Computed values

compound & space group & functional & calculated band-gap energy [eV] \\
\hline
Ge5Si & I-4m2 & PBEsol & 0.33 \\